First-principles data

Within a calculation of effective masses (r2SCAN on HSE06's structure, without spin-orbit coupling), CdMgO6Sn2 (R3) is found to have an average effective mass of holes of 3.83 m0, a DOS effective mass of electrons mde of 0.26 m0, a smallest principal value of the conduction-band effective mass tensor of 0.26 m0, an electron effective mass in the heaviest direction of 0.26 m0, a splitting between the lowest and next conduction bands at the conduction band minimum of 3.97 eV and a m*_DOS,h of 6.33 m0.
Within r²SCAN, CuKS (Pnma) is found to have an average volume per atom of 29.4 A^3/atom.
Within GGA-PBEsol, Mg2Pd5ZnB2 (P4/mbm) is found to have an average linear CTE at 300 K from full quasi-harmonic PBEsol calculations of 13.7 ×10⁻⁶ K⁻¹ and a PBEsol percentage of the other modes' thermal expansion cancelled at 300 K by phonons that stiffen on expansion of 1 %.
Ba2CdP2 (Cmc21) was studied in r2SCAN+rVV10, where its total magnetic moment per atom equals 0.00 μB/atom.
Within an optimally tuned hybrid with spin-orbit coupling, BiCaIS2 (C2/m) is found to have a calculated VBM–CBM gap of 2.45 eV.
Within DD-r2SCANH with spin-orbit coupling, CaP2Se6Sn (R3) is found to have a calculated VBM–CBM gap of 2.40 eV.
Within isotropic Eliashberg theory in PBEsol, ZrNb2MoN4 (P-6m2) is found to have a superconducting Tc within the isotropic approximation to Eliashberg theory of 0.2 K.
AcAgO2 (R-3m) was studied in r2SCAN, of the electrons alone, at long wavelengths, where its optical anisotropy Δn equals 0.047 and its refractive index equals 2.056.
Within HSE06, on the structure from r2SCAN, BiCsO3Pt (C2/m) is found to have an ion-clamped dielectric constant from the HSE06 hybrid functional of 3.68.
cubic Br3CsSn (Pm-3m) was studied in r2SCAN+rVV10, from the elastic constants, where its longitudinal sound velocity vl (polycrystalline average) equals 2.99 km s⁻¹, its polycrystalline shear wave velocity vs equals 1.59 km s⁻¹ and its elastic Debye temperature equals 149 K.
Within perturbation theory for the dielectric response (r2SCAN), Ga2HgSe4 (I-42m) is found to have an ε∞ (polaron model input) of 7.82.
O5Pb2Sc2 (Pbam) was studied in r²SCAN, where its low-frequency dielectric constant equals 39.5.